a shorted capacitor of tetragonal (P4mm) BaTiO3 (001) on SrO-ended SrRuO3(001) and under TiN(001), 17 cation planes thick, ending in TiO2, cubic perovskite SrRuO3 and rock-salt TiN strained to fit the film, abrupt single-domain model, polarized away from the top interface, reached by spontaneous reversal from the opposite polarity, planes counted from the interface that the polarization points away from
functional: r2SCAN+rVV10
remark: not checked against measurements; the top electrode is strained by up to 6.1%
DOS(EF) of cation plane 1: 0.19 per eV per cation
DOS(EF) of cation plane 2: 0.0023 per eV per cation
DOS(EF) of cation plane 3: 0.017 per eV per cation
DOS(EF) of cation plane 4: 0.00022 per eV per cation
DOS(EF) of cation plane 5: 0.0068 per eV per cation
DOS(EF) of cation plane 6: 8.4e-05 per eV per cation

Ti2N [P42/mnm], Cl migration by the interstitial mechanism, at rest Cl takes a site of N and pushes that atom out, in the fastest direction, along [001], under 1 bar of Cl2, as if the solution stayed dilute and no compound formed
functional: r2SCAN+rVV10 + harmonic transition-state theory on rescaled r2SCAN geometries and vibrations
remark: not checked against measurements; the lowest interstitial has a host atom off its site, which may take a high barrier to reach; in the undisturbed crystal it would dissolve less, bind to vacancies more strongly and perhaps move faster; one saddle of the network is mostly a move of host atoms, with an assumed prefactor; reaching this path from the most stable site may cost more
log10 permeability in atoms/(m·s) at 100 °C: -5.4
log10 permeability in atoms/(m·s) at 400 °C: 4.6
log10 permeability in atoms/(m·s) at 800 °C: 9.3

the reaction Ni(tmeda)Cl2* → NiCl2* + tmeda* on Al/Ni-terminated NiAl(110) precovered with 11.0 H per nm², 1.64 nm² cell, tmeda: tetramethylethylenediamine
functional: r2SCAN+rVV10//rev-vdW-DF2
remark: the same calculation in rev-vdW-DF2 missed its lab check on clean surfaces' barriers; the clean surface's value is doubtful; only an estimate, as no saddle converged; may be bound too weakly, as this method favours another spin; it binds differently on the clean surface
ΔETS relative to the clean surface (gas-phase reference for both): 0.09 eV

the first intermediate in the aqueous cleavage of the Si-N bond of SiF3-N(CH3)SiH3 (a cluster model of SiCN) by HF with H3O⁺, 3 further explicit waters, etchant at 1 mol/L, its parts already together, associative path; at this point: adduct
functional: B3LYP-D4/C-PCM
silicon–nitrogen separation along the bond to the leaving group: 1.761 Å